compound & system & theory & remark & result \\
\hline
Ag_2/GaAs(110) (clean surface) & minimum-energy configuration found, non-reacted with the surface & r2SCAN+rVV10 & this method missed its lab check & −E$_{form}$ per atom of the adsorbed cluster, relative to isolated adatoms (positive = stable) 0.47 eV; adatom detachment energy (one atom, final state an isolated adatom) 0.93 eV; ΔE per atom relative to bulk metal 0.83 eV; E$_{b}$ = (E$_{slab}$ + n E$_{atom}$ − E$_{cluster}$/slab)/n 2.34 eV \\
a 4-atom Au cluster on hydroxylated α-Al2O3(0001), with 15.3 bridging OH per nm² & lowest form found, unreacted with the surface & HSE06+D3(BJ)//r2SCAN+rVV10 & the same calculation in r2SCAN+rVV10 missed its lab check & −E$_{form}$ per atom of the adsorbed cluster, relative to isolated adatoms (positive = stable) 1.28 eV; E$_{b}$ = (E$_{slab}$ + n E$_{atom}$ − E$_{cluster}$/slab)/n 2.06 eV; splitting energy into 2-atom + 2-atom adsorbed clusters 0.79 eV \\
2-atom Mo cluster on β-Si3N4(0001) with 6.0 Si-H and 6.0 NH per nm² & energetically lowest form found, including reactive binding to the surface & rev-vdW-DF2 & the same calculation in r2SCAN+rVV10 missed its lab check; it reacts with the surface, and a lower structure may well be missing & −E$_{form}$ per atom of the adsorbed cluster, relative to isolated adatoms (positive = stable) 2.38 eV; ΔE per atom relative to bulk metal 3.19 eV; E$_{b}$ = (E$_{slab}$ + n E$_{atom}$ − E$_{cluster}$/slab)/n 3.57 eV \\
Ir_n (n = 6) on an α-cristobalite SiO$_{2}$(101) slab carrying 4.9 surface Si-CH$_{3}$ units per nm² & minimum-energy configuration found, non-reacted with the surface & HSE06+D3(BJ)//r2SCAN+rVV10 & the same calculation in r2SCAN+rVV10 missed its lab check; rests on an intact structure that is metastable against reacting with the surface & −E$_{form}$ per atom of the adsorbed cluster, relative to isolated adatoms (positive = stable) 3.12 eV; E$_{b}$ = (E$_{slab}$ + n E$_{atom}$ − E$_{cluster}$/slab)/n 3.69 eV; splitting energy into 4-atom + 2-atom adsorbed clusters 4.28 eV \\
Ru_3 cluster on the bare buckled-dimer Si(100) surface in its p(2×2) cell & energetically lowest form found, including reactive binding to the surface & r2SCAN+rVV10 & this method missed its lab check; an atom lies within the surface; it reacts with the surface, and a lower structure may well be missing & −E$_{form}$ per atom of the adsorbed cluster, relative to isolated adatoms (positive = stable) 1.46 eV; ΔE per atom relative to bulk metal 0.25 eV; E$_{b}$ = (E$_{slab}$ + n E$_{atom}$ − E$_{cluster}$/slab)/n 6.42 eV \\
In_2/MgO(100) (clean surface) & minimum-energy configuration found, non-reacted with the surface & GGA-PBEsol & the same calculation in r2SCAN+rVV10 missed its lab check & −E$_{form}$ per atom of the adsorbed cluster, relative to isolated adatoms (positive = stable) 0.67 eV; adatom detachment energy (one atom, final state an isolated adatom) 1.33 eV; E$_{b}$ = (E$_{slab}$ + n E$_{atom}$ − E$_{cluster}$/slab)/n 1.43 eV \\
Ru_2/NiAl(110) (clean surface) & minimum-energy configuration found, non-reacted with the surface & RPBE & the same calculation in r2SCAN+rVV10 missed its lab check & −E$_{form}$ per atom of the adsorbed cluster, relative to isolated adatoms (positive = stable) 0.36 eV; adatom detachment energy (one atom, final state an isolated adatom) 0.72 eV; ΔE per atom relative to bulk metal 1.72 eV; E$_{b}$ = (E$_{slab}$ + n E$_{atom}$ − E$_{cluster}$/slab)/n 4.26 eV \\
a 2-atom In cluster on W(110) & lowest form found, unreacted with the surface & RPBE & the same calculation in r2SCAN+rVV10 missed its lab check & −E$_{form}$ per atom of the adsorbed cluster, relative to isolated adatoms (positive = stable) 0.06 eV; adatom detachment energy (one atom, final state an isolated adatom) 0.12 eV; E$_{b}$ = (E$_{slab}$ + n E$_{atom}$ − E$_{cluster}$/slab)/n 2.62 eV \\
Sn_2/GaN(10$\bar{1}$0) (clean surface) & minimum-energy configuration found, non-reacted with the surface & GGA-PBEsol & the same calculation in r2SCAN+rVV10 missed its lab check & −E$_{form}$ per atom of the adsorbed cluster, relative to isolated adatoms (positive = stable) 0.40 eV; adatom detachment energy (one atom, final state an isolated adatom) 0.79 eV \\
Mn_6/AlN(10$\bar{1}$0) (clean surface) & minimum-energy configuration found, non-reacted with the surface & GGA-PBEsol & the same calculation in r2SCAN+rVV10 missed its lab check; a larger cell may hold a lower, longer shape & −E$_{form}$ per atom of the adsorbed cluster, relative to isolated adatoms (positive = stable) 0.71 eV; adatom detachment energy (one atom, final state an isolated adatom) 0.45 eV; E$_{b}$ = (E$_{slab}$ + n E$_{atom}$ − E$_{cluster}$/slab)/n 3.06 eV; splitting energy into 4-atom + 2-atom adsorbed clusters 0.96 eV; splitting energy into 3-atom + 3-atom adsorbed clusters 1.38 eV \\
cluster of 5 Mo atoms on a WSe$_{2}$ monolayer & minimum-energy configuration found, non-reacted with the surface & rev-vdW-DF2 & the same calculation in r2SCAN+rVV10 missed its lab check & −E$_{form}$ per atom of the adsorbed cluster, relative to isolated adatoms (positive = stable) 2.99 eV; ΔE per atom relative to bulk metal 2.92 eV; E$_{b}$ = (E$_{slab}$ + n E$_{atom}$ − E$_{cluster}$/slab)/n 3.84 eV \\
cluster of 4 Mn atoms on a MoS$_{2}$ monolayer & minimum-energy configuration found, non-reacted with the surface & r2SCAN+rVV10 & this method missed its lab check; rests on an intact structure that is metastable against reacting with the surface; its magnetic state differs between methods & −E$_{form}$ per atom of the adsorbed cluster, relative to isolated adatoms (positive = stable) 0.73 eV; adatom detachment energy (one atom, final state an isolated adatom) 1.10 eV; E$_{b}$ = (E$_{slab}$ + n E$_{atom}$ − E$_{cluster}$/slab)/n 1.78 eV; splitting energy into 2-atom + 2-atom adsorbed clusters 1.52 eV \\
3-atom molybdenum nucleus on clean TiN(111) (Ti-terminated) & minimum-energy configuration found, non-reacted with the surface & r2SCAN+rVV10 & this method missed its lab check; the program warned about an electronic state; the slab's magnetism may be an artefact & −E$_{form}$ per atom of the adsorbed cluster, relative to isolated adatoms (positive = stable) 0.78 eV; adatom detachment energy (one atom, final state an isolated adatom) 0.90 eV; ΔE per atom relative to bulk metal 1.23 eV; E$_{b}$ = (E$_{slab}$ + n E$_{atom}$ − E$_{cluster}$/slab)/n 4.76 eV \\
a 2-atom Cu cluster on hydroxylated monoclinic HfO2(-111), with 2.3 terminal OH and 2.3 bridging OH per nm² & lowest form found, unreacted with the surface & HSE06+D3(BJ)//r2SCAN+rVV10 & the same calculation in r2SCAN+rVV10 missed its lab check & −E$_{form}$ per atom of the adsorbed cluster, relative to isolated adatoms (positive = stable) 1.01 eV; adatom detachment energy (one atom, final state an isolated adatom) 2.03 eV; E$_{b}$ = (E$_{slab}$ + n E$_{atom}$ − E$_{cluster}$/slab)/n 2.10 eV \\
cluster of 6 Bi atoms on the clean (100) surface of distorted cubic TaN & minimum-energy configuration found, non-reacted with the surface & r2SCAN+rVV10 & this method missed its lab check; a larger cell may hold a lower, longer shape; the slab's magnetism may be an artefact; a soft, vacancy-free slab, unlike the real crystal & −E$_{form}$ per atom of the adsorbed cluster, relative to isolated adatoms (positive = stable) 0.38 eV; adatom detachment energy (one atom, final state an isolated adatom) 0.58 eV; E$_{b}$ = (E$_{slab}$ + n E$_{atom}$ − E$_{cluster}$/slab)/n 3.07 eV; splitting energy into 4-atom + 2-atom adsorbed clusters 0.13 eV; splitting energy into 3-atom + 3-atom adsorbed clusters 0.10 eV \\
cluster of 2 Bi atoms on a 1L h-BN sheet & minimum-energy configuration found, non-reacted with the surface & HSE06+D3(BJ)//r2SCAN+rVV10 & the same calculation in r2SCAN+rVV10 missed its lab check & −E$_{form}$ per atom of the adsorbed cluster, relative to isolated adatoms (positive = stable) 1.15 eV; adatom detachment energy (one atom, final state an isolated adatom) 2.31 eV; E$_{b}$ = (E$_{slab}$ + n E$_{atom}$ − E$_{cluster}$/slab)/n 1.42 eV \\
a 2-atom W cluster on bare TaC(100) & lowest form found, unreacted with the surface & RPBE & the same calculation in r2SCAN+rVV10 missed its lab check & −E$_{form}$ per atom of the adsorbed cluster, relative to isolated adatoms (positive = stable) 1.18 eV; adatom detachment energy (one atom, final state an isolated adatom) 2.37 eV; ΔE per atom relative to bulk metal 2.60 eV; E$_{b}$ = (E$_{slab}$ + n E$_{atom}$ − E$_{cluster}$/slab)/n 5.06 eV \\
Ir_n (n = 2) on O-precovered Ru(0001) (¼ ML O in hcp hollows, 2×2 periodicity) & energetically lowest form found, including reactive binding to the surface & r2SCAN+rVV10 & this method missed its lab check; it reacts with the surface, and a lower structure may well be missing; the slab's magnetism may be an artefact & −E$_{form}$ per atom of the adsorbed cluster, relative to isolated adatoms (positive = stable) 0.93 eV; ΔE per atom relative to bulk metal 1.71 eV; E$_{b}$ = (E$_{slab}$ + n E$_{atom}$ − E$_{cluster}$/slab)/n 5.87 eV \\
a 5-atom Mo cluster on Ag(111) & lowest form found, unreacted with the surface & r2SCAN+rVV10 & this method missed its lab check; rests on an intact structure that is metastable against reacting with the surface; the program warned about an electronic state & −E$_{form}$ per atom of the adsorbed cluster, relative to isolated adatoms (positive = stable) 1.59 eV; adatom detachment energy (one atom, final state an isolated adatom) 1.83 eV; ΔE per atom relative to bulk metal 2.46 eV; E$_{b}$ = (E$_{slab}$ + n E$_{atom}$ − E$_{cluster}$/slab)/n 3.53 eV; splitting energy into 3-atom + 2-atom adsorbed clusters 1.94 eV \\
adsorbed Cu cluster of size n = 3 on Ti(0001) & minimum-energy configuration found, non-reacted with the surface & RPBE & the same calculation in r2SCAN+rVV10 missed its lab check; the slab's magnetism may be an artefact & −E$_{form}$ per atom of the adsorbed cluster, relative to isolated adatoms (positive = stable) 0.14 eV; adatom detachment energy (one atom, final state an isolated adatom) 0.17 eV; ΔE per atom relative to bulk metal -0.14 eV; E$_{b}$ = (E$_{slab}$ + n E$_{atom}$ − E$_{cluster}$/slab)/n 3.17 eV \\
a 6-atom Mo cluster on Pt(111) & lowest form found, unreacted with the surface & GGA-PBEsol & the same calculation in r2SCAN+rVV10 missed its lab check; rests on an intact structure that is metastable against reacting with the surface & −E$_{form}$ per atom of the adsorbed cluster, relative to isolated adatoms (positive = stable) 0.65 eV; adatom detachment energy (one atom, final state an isolated adatom) 0.85 eV; ΔE per atom relative to bulk metal 1.03 eV; E$_{b}$ = (E$_{slab}$ + n E$_{atom}$ − E$_{cluster}$/slab)/n 6.09 eV; splitting energy into 4-atom + 2-atom adsorbed clusters 0.93 eV; splitting energy into 3-atom + 3-atom adsorbed clusters 0.53 eV \\
a 4-atom Pd cluster on Ta(110) & lowest form found, unreacted with the surface & r2SCAN+rVV10 & this method missed its lab check & −E$_{form}$ per atom of the adsorbed cluster, relative to isolated adatoms (positive = stable) 0.04 eV; adatom detachment energy (one atom, final state an isolated adatom) 0.10 eV; E$_{b}$ = (E$_{slab}$ + n E$_{atom}$ − E$_{cluster}$/slab)/n 5.51 eV; splitting energy into 2-atom + 2-atom adsorbed clusters 0.16 eV \\
cluster of 3 Ir atoms on the bare (010) surface of α-MoO$_{3}$ & minimum-energy configuration found, non-reacted with the surface & GGA-PBEsol & the same calculation in r2SCAN+rVV10 missed its lab check & −E$_{form}$ per atom of the adsorbed cluster, relative to isolated adatoms (positive = stable) 0.51 eV; ΔE per atom relative to bulk metal 2.78 eV; E$_{b}$ = (E$_{slab}$ + n E$_{atom}$ − E$_{cluster}$/slab)/n 5.60 eV \\
Rh_5/RuAl(110) (clean surface) & minimum-energy configuration found, non-reacted with the surface & r2SCAN+rVV10 & this method missed its lab check; a larger cell may hold a lower, longer shape; the program warned about an electronic state; the slab's magnetism may be an artefact & −E$_{form}$ per atom of the adsorbed cluster, relative to isolated adatoms (positive = stable) 0.41 eV; adatom detachment energy (one atom, final state an isolated adatom) 0.63 eV; ΔE per atom relative to bulk metal 0.56 eV; E$_{b}$ = (E$_{slab}$ + n E$_{atom}$ − E$_{cluster}$/slab)/n 5.23 eV; splitting energy into 3-atom + 2-atom adsorbed clusters 0.47 eV \\